Calculated properties

ordered Ba0.5Sr0.5Cu2 (Immm, #71) by PET-OMat-S (machine-learned potential) => shear modulus (Hill average) 20.42 GPa, Young's modulus (Hill average) 52.66 GPa, Poisson's ratio (Hill average) 0.289, longitudinal speed of sound in a polycrystal 3.491 km/s, transverse speed of sound in a polycrystal 1.901 km/s, elastic Debye temperature 220.5 K